Simulation summary

Formula	Space group	System	Functional	Remark	Result
gas-phase reaction Ta(NtBu)H(NEt2)2 → Ta(NtBu)(NEt2) + HNEt2	-	-	ωB97M-V//PBE0-D3(BJ)	not checked against measurements; the saddle lies below the separated products	activation enthalpy at 298 K (one step) 247.8 kJ/mol; Gibbs energy of activation at 298 K and 1 bar (one step) 248 kJ/mol; Gibbs energy of activation at 500 K and 1 bar (one step) 249 kJ/mol; Gibbs energy of activation at 700 K and 1 bar (one step) 251 kJ/mol
bare Mo(110) surface	-	reaction Mo(cht)(CO)3 → Mo(cht)(CO)2* + CO* (Mo(cht)(CO)3 = tricarbonyl(cycloheptatriene)molybdenum) at a full inhibitor layer of pyridine (bound by pyridine → C5H4N* + ½ H2; 4.6 per nm²), less one molecule per cell,, cell footprint 1.54 nm², gas pressure set to 10 Pa	transition-state theory on r2SCAN+rVV10	not checked against measurements; a spectator ligand has slipped on or left its metal; from a constrained structure, not a true saddle; the inhibitors move aside, over an unknown barrier; the top may be a constrained point on the way into the layer; with estimated vibrations	log10 of the reverse rate constant in s⁻¹ (250 °C) -10.4
reaction Al(CH3CH(CH2)CH3)2(Cp)* → Al(CH3CH(CH2)CH3)(Cp)* + CH3CH(CH2)CH3* on Al-terminated γ-TiAl(110)	-	-	rev-vdW-DF2	this method puts whole depositions too far uphill	reaction energy (each species adsorbed separately) -0.58 eV
β-Si3N4(0001) with 6.0 OH and 6.0 NH per nm², carrying the product of O-H* + Ru(EtCp)2 → O-Ru(EtCp)* + EtCpH	-	reaction Ru(EtCp)* + H2 → RuH(EtCp)* + H* (with that H on an atom that held the fragment), A = 1.50 nm² per cell	r2SCAN+rVV10	the slab has a lower form	length of the new H-O bond in the product 1.01 Å; length of the new Ru-H bond in the product 1.69 Å
α-quartz silicon dioxide	-	N<sub>O</sub>–B<sub>Si</sub> pair, charge 0, spin 1, about C1 symmetry, nucleus: O with 1 B at 1.42 Å and 1 Si at 1.59 Å, 2.45 Å from the atom with the most spin	r2SCAN on HSE06 geometries	the ground state is unsure; HSE06, which gave the structure, may spread the hole too far	quadrupole coupling eQVzz/h of ¹⁷O -6.05 MHz; net spin on the atom (in its Voronoi cell) 0.042 electrons
La in place of Hf in a stack of (001) monoclinic HfO<sub>2</sub> between (001) TaC electrodes	-	in m-HfO<sub>2</sub>, 8.4 Å from the outermost atomic plane of the electrode at interface 1, coordinated by 7 O, 7.5×10¹³ cm⁻²	LAK	one site in one model	charge state at the electrode's Fermi level -1 e; number of Bader electrons that the electrode gains from the defect -0.37; Bader charge of the La atom 2.17 e
amorphous InZnO_x (In/Zn = 2/1)	-	O atom (bonded to 2 In and 2 Zn; 3.15 Å from the defect) at interstitial H (charge +1; as a hydroxyl; nearest metals Zn at 2.3 Å, In at 2.6 Å, In at 2.7 Å, In at 2.8 Å and In at 2.8 Å)	DFT-r2SCAN	not checked against measurements; a learned potential made the glass; without the cell's charged background, about 0.2 eV higher per unit of positive charge; with the core hole its sign may differ	initial-state O 1s binding-energy shift (relative to its element's mean in the defect-free film) 0.33 eV; initial-state O 1s binding-energy shift (relative to the same atom without the defect) 0.07 eV
cyclo[CCCH<sub>2</sub>CCHCHCHCH]* on Si-terminated PtSi(011) (lattice axes b < a < c)	-	-	optB88-vdW//rev-vdW-DF2	the same calculation in rev-vdW-DF2 missed its lab check	formation energy (against CH4(g) and H2(g)) 9.90 eV
aluminum acetylacetonate species Al(acac)(CH<sub>3</sub>)<sub>2</sub> on Co(0001)	-	acac: acetylacetonate	detailed balance with unit sticking on optB88-vdW//rev-vdW-DF2	the same calculation in rev-vdW-DF2 missed its lab check on binding energies	log10 of the desorption rate constant in s⁻¹ (200 °C) 6.5; log10 of the desorption rate constant in s⁻¹ (300 °C) 8.9; log10 of the desorption rate constant in s⁻¹ (400 °C) 10.6
the aqueous conversion of [CoBr(H2O)5]⁺ (octahedral, quartet) to [CoBr(H2O)4]⁺ (trigonal bipyramidal, quartet)	-	balanced by liquid water	PBE0-D3(BJ)/SMD//B3LYP-D4 with no outer waters	not checked against measurements	standard Gibbs energy change at 25 °C 6.8 kJ/mol
polar orthorhombic (Pca21) Hf0.5Zr0.5O2 with Ca on 3.12% of the cation sites and compensating vacancies on 1.56% of the O sites	-	(111) film at -1% biaxial strain, one quasi-random Zr16Hf15CaO63 cell, uniform polarization reversal with oxygen crossing the cation planes, through Pbcm	DFT (LDA)	the same calculation in r2SCAN+rVV10 missed its lab check; real films switch at far lower fields	intrinsic coercive field from the path's steepest slope (forward) 16.9 MV/cm; intrinsic coercive field from the path's steepest slope (backward) 17.3 MV/cm
4H-SiC	P63mc	B on Si's site next to interstitial H, 4H polytype, charge -1, spin 1/2, on the hexagonal site of Si, about C3v symmetry, nucleus: H with 1 C at 1.09 Å, part of the defect, 1.71 Å from the atom with the most spin	PBEsol on HSE06 geometries	-	isotropic ¹H hyperfine coupling a -5.13 MHz; axial ¹H hyperfine coupling b (A∥ = a + 2b) 8.26 MHz; net spin on the atom (in its Voronoi cell) 0.027 electrons
c-boron nitride	-	N<sub>i</sub> defect, charge -1, atom: N with 1 N at 1.31 Å and 2 B at 1.39 Å, part of the defect	DFT-r2SCAN	-	Bader charge of N (ground state) -1.53 e; change in the Bader charge of N (from the perfect crystal) 0.66 e
bare Ge(100), with buckled dimers (p(2×2))	-	O atom (in ClMoO2; bonded to Mo) of the adsorbed product of the step MoO2Cl2 → MoO2Cl* + Cl*, coverage 0.78 per nm²	r2SCAN ΔSCF on r2SCAN+rVV10 geometries	its lab check passed, but had no case like this; the product may have lower forms; less sure, as electrons probably drifted into a level that the hole pulls down	core-level O 1s binding energy (from the vacuum level of the adsorbate-free surface, calibrated to one measured line) 535.51 eV
SiF2N(CH3)2 adsorbed on Si-terminated Mo3Si(110)	-	-	rev-vdW-DF2	-	shortest bond from adsorbate N to surface Si 1.97 Å; shortest bond from adsorbate Si to surface Mo 2.49 Å; shortest bond from adsorbate Si to surface Si 2.75 Å; longest C-N bond length within the adsorbate 1.49 Å; N-Si bond length within the adsorbate 1.91 Å; Si-F bond length within the adsorbate 1.62 Å
Al-terminated θ-CuAl2(100) with one adsorbed C atom per cell	-	cut with its top layer 1.09 Å above the next (Al) layer, 115 Å² surface cell	r2SCAN + Boltzmann transport	this method missed its lab check on pure metals; the bare face reconstructs in this cell; includes a change of the whole surface's reconstruction	diffuseness 1 - p of electron scattering (share of drift momentum lost, 0 if specular) 0.675; added resistivity times thickness per surface of a thick film (averaged over current directions) 9.84 μΩ cm nm; added resistivity times thickness per surface of a thick film (current along [001]) 8.27 μΩ cm nm; added resistivity times thickness per surface of a thick film (current along [010]) 11.41 μΩ cm nm; diffuse-scattering cross-section per defect 23.8 Å²; rise in resistivity times thickness over the clean surface's, scaled to one defect per nm² 3.47 μΩ cm nm
wurtzite CoO(0001) with 5.7 bridging OH per nm² (a model of cobalt's native oxide)	-	reaction HfCl4 → HfCl3* + Cl* at a full inhibitor layer of butanethiol (bound by BuSH + OH* → C4H9S* + H2O; 5.7 per nm²), less one molecule per cell,, 1.40 nm² cell, gas at 10 Pa	transition-state theory on rev-vdW-DF2//r2SCAN+rVV10	not checked against measurements; from a constrained structure, not a true saddle; in the adsorbed product the ligand only bridges to the surface; other bonds change too; the top may be a constrained point on the way into the layer; this method nearly closes the oxide's gap; with estimated vibrations	log10 of the net rate per site in s⁻¹, ignoring competing reactions (150 °C) -9.7; log10 of the net rate per site in s⁻¹, ignoring competing reactions (250 °C) -8.2; log10 of the net rate per site in s⁻¹, ignoring competing reactions (350 °C) -8.7
ligand-exchange pathway from Rh(CH2CHCH2)3 + AlCl3 to Rh(CH2CHCH2)2Cl + Al(CH2CHCH2)Cl2 in the gas phase	-	-	ωB97X-D3(BJ)	-	transition-state entropy at 298 K and 1 bar (relative to the separated reactants, singlet path, step 1 of 2) -189.1 J/(mol K); zero-point contribution to the transition-state enthalpy (relative to the separated reactants, singlet path, step 1 of 2) 5.0 kJ/mol
bare RuAl(110)	-	C atom (in C11H22HfN3; bonded to H and 2 C) of reacted HfCp(NMe2)3 (split into C11H22HfN3 (on Al and Ru) and H (on Ru)), coverage 1.00 per nm²	RPBE ΔSCF on r2SCAN+rVV10 geometries	its lab check passed, but had no case like this; other products may be lower	core-level C 1s binding energy (from the Fermi level, calibrated to one measured line) 283.76 eV
CuBe	Pm-3m	structure optimized with r2SCAN	r2SCAN + Boltzmann transport with a constant mean free path	this method missed its lab check	apparent carrier density from the size of the mean Hall coefficient at 295 K 13.8 ×10²² cm⁻³; Hall mobility at 295 K per nm of mean free path 0.712 cm²/(V s)
polar orthorhombic ZrO<sub>2</sub> (space group 29) with cation-site Gd at 6.25% and compensating O vacancies on 1.56% of the O sublattice	-	(001) film under -1% biaxial strain, one quasirandom Zr<sub>30</sub>Gd<sub>2</sub>O<sub>63</sub> supercell, lowest of the unconstrained polarization-reversal paths found, 32 f.u. reversed	r2SCAN+rVV10	4f levels left out	volume per cation site (at the transition state) 33.91 Å³; theoretical band gap (at the transition state) 4.31 eV
HCl* → Cl* + H* on Si-terminated tetragonal MoSi<sub>2</sub>(112)	-	-	rev-vdW-DF2	this method missed its lab check	activation barrier from the adsorbed reactant 0.21 eV; energy of the transition state relative to the gas-phase reactant -0.06 eV
amorphous In-Ga oxide (In:Ga = 1:1)	-	O atom (bonded to 1 In and 3 Ga; 3.75 Å from the defect) at interstitial H (charge +1; as a hydroxyl; nearest metals In at 2.7 Å, In at 2.7 Å, In at 2.7 Å, Ga at 3.0 Å and In at 3.3 Å)	DFT-r2SCAN	not checked against measurements; a learned potential made the glass; without the cell's charged background, about 0.2 eV higher per unit of positive charge; with the core hole its sign may differ	initial-state O 1s binding-energy shift (relative to its element's mean in the defect-free film) 0.25 eV; initial-state O 1s binding-energy shift (relative to the same atom without the defect) 0.16 eV
the gas-phase ion-pair formation e⁻ + W(iPr)Cl5 → WCl5⁻ + iPr⁺ + e⁻	-	-	B2GP-PLYP-D3(BJ)//ωB97X-D3(BJ)	not checked against measurements	thermochemical threshold energy at 0 K 5.09 eV